r2SCANh predicts that LaWN3 in R3c (remark: without LO-TO splitting) has a top optical phonon of 1005 cm⁻¹.
DFT-r2SCAN gives HfSnO4 in Pmn21 a lattice thermal conductivity in its best direction at 300 K by the Boltzmann equation in r2SCAN of 32.36 W/(m K).
r2SCAN+rVV10 gives Mg3VSe4 in Pm-3m a density of 4.58 g/cm³, an energy above competing phases of 34 meV/atom and a cohesive energy of 3.99 eV/atom.
PET-OMAD, anharmonic (SCPH), on a structure that the potential relaxed and DFT didn't gives Cu$_2$Mg$_5$Cd$_3$Cl$_{18}$ in P321, no. 150 (temperature: 300) a lowest static frequency in the superlattice at 300 K by SCPH in a learned potential of -264 cm⁻¹, a static frequency of the softest mode that doubles the cell at 300 K by SCPH in a learned potential of -257 cm⁻¹, an anharmonicity σ, with zero-point motion, at 300 K by SCPH in a learned potential of 0.49 and an anharmonicity σ, without zero-point motion, at 300 K by SCPH in a learned potential of 0.49.